HSE06 run on InCrO2 in R-3m, No. 166, (11-20) facet, 7.5 Å thick layer finished: magnetic moment = 0.75 μB per atom
HSE06 run on rock-salt TaC in Fm-3m, Al substituting for Ta, 3.7% Al (remark: doubtful: the cell isn't fully relaxed) finished: density of states within about 0.4 eV of the Fermi level = 0.242 states/eV per atom
SOGGA11 run on RbMn3Cr2S8 in C2/m (remark: doubtful: it includes the strain energy of another functional's geometry) finished: formation energy = -0.62 eV per atom
r2SCAN run on Mg2ScSbO6 in R3, No. 146, neutral V(Mg) (site 2 of 2), relative to the pure elements, supercell of 40 atoms finished: formation energy = 9.62 eV
rMS-RPBEl run on Sc2S3 in P-3m1, sheet, 1 layer finished: electron affinity = 4.72 eV
HSE06 run on LaNiAl in P2_1/c, No. 14 finished: density of states within about 0.4 eV of the Fermi level = 0.393 states/eV per atom
vdW-DF2 run on Ga3Al2P2Sb3 in R3m finished: density of states within about 0.2 eV of the Fermi level = 0.034 states/eV per atom
PBEsol run on Sc2Hf3N4 in P-3m1, (10-10) surface, 5.5 Å film finished: work function = 3.69 eV